{"compound": "CH3(ads) on bare α-phase Al2O3(0001)", "system": "non-dissociative adsorption, θ = 0.73 nm⁻²", "method": "RPBE-D3//r2SCAN+rVV10", "remark": "not checked against measurements", "E_ad (negative values indicate attraction to the surface) [eV]": -0.63}
{"compound": "amorphous oxide with a metal composition of In:Ga:Zn = 1:4:1", "system": "O atom (bonded to 3 Ga and 1 Zn; to 2 Ga and 2 Zn without the defect; 3.97 Å from the defect) at an O vacancy holding one H (charge -1; as H on metal; the missing O was bonded to 3 Ga; nearest metals Ga at 1.8 Å, Ga at 2.0 Å, Ga at 2.3 Å, In at 2.8 Å and Ga at 2.9 Å)", "method": "r²SCAN", "remark": "such values missed their lab check; a learned potential made the glass; metals trap two of the electrons, and in HSE06 such forms are almost never as stable as charge +1; includes a lasting rearrangement of the glass", "¹⁷O C_Q [MHz]": -3.33, "quadrupole asymmetry parameter η": 0.48}
{"compound": "c-Si", "system": "O at an interstitial site paired with Ge at a substitutional site, charge 0, atom: Ge with 4 Si at 2.37 to 2.40 Å, part of the defect", "method": "r2SCAN ΔSCF", "remark": "such values missed their lab check; one k-point can split like atoms by about 0.3 eV", "Ge 2p core-level binding energy shift relative to substitutional Ge on the Si site in charge state 0 [eV]": -0.09, "initial-state contribution to the Ge 2p core-level shift relative to substitutional Ge on the Si site in charge state 0 [eV]": -0.09, "core-hole screening contribution to the Ge 2p binding-energy shift with respect to substitutional Ge_Si with charge 0 [eV]": 0.00}
{"compound": "thiophene adsorbed on diamond(100)-(2×1), with one H on each dimer atom", "system": "non-dissociative adsorption, θ = 0.99 nm⁻²", "method": "rev-vdW-DF2//r2SCAN+rVV10", "remark": "not checked against measurements", "E_ad (negative values indicate attraction to the surface) [eV]": -0.32}
{"compound": "gaseous Ir(hfac)(C2H4)2", "system": "name: bis(ethylene)(hexafluoroacetylacetonato)iridium", "method": "binary-encounter-Bethe (BEB) theory on Hartree-Fock orbitals with an ωB97M-V threshold", "remark": "not checked against measurements; Hartree-Fock's electronic state may differ from DFT's", "Maxwellian electron-impact ionization rate coefficient at T_e = 2 eV [m³/s]": 7e-16, "Maxwellian electron-impact ionization rate coefficient at T_e = 3 eV [m³/s]": 5e-15, "Maxwellian electron-impact ionization rate coefficient at T_e = 5 eV [m³/s]": 3.1e-14, "Maxwellian electron-impact ionization rate coefficient at T_e = 10 eV [m³/s]": 1.7e-13}
{"compound": "interstitial H near the interface of Si3N4 on Si(001)", "system": "0.5 Å into the Si from interface 1, bonded to 1 N at charge +1, bonded to 1 Si at charge -1", "method": "r²SCAN", "remark": "one site in one model; the H stays a proton, with its electrons on the stack's own atoms; its depth differs with its charge; the same calculation in HSE06 missed its lab check", "spacing of the (q/q−1) and (q+1/q) charge transition levels, U_eff = ε(q/q−1) − ε(q+1/q), at q = 0 [eV]": -0.52}
{"compound": "amorphous-phase AlF3", "system": "reaction AlH* + F* + SiH4(g) → AlH2* + SiH3F(g) at a top Al atom (originally bonded to 5 F), surface unit cell of 1.39 nm²", "method": "HSE06-D3(BJ)//r2SCAN+rVV10", "remark": "not checked against measurements; a state may be metastable; one site of one small amorphous model", "reaction energy of the ligand's uptake [eV]": 1.02}
{"compound": "a-HfO2 slab with 6.7 surface OH per nm²", "system": "reaction [C2F3O2]* + HfCl4 → Cl* + [C2F3O2]HfCl3* at a full inhibitor layer of CF3COOH (bound by CF3COOH + OH* → C2O2F3* + H2O; 4.2 per nm²), less one molecule per cell,, 1.19 nm² surface unit cell", "method": "HSE06-D3(BJ)//r2SCAN+rVV10", "remark": "not checked against measurements; an unconfirmed saddle; one patch of a glass that a learned potential made", "energy of the transition state with respect to the separated reactants [eV]": -0.16, "energy barrier with respect to the adsorbed state [eV]": 0.63}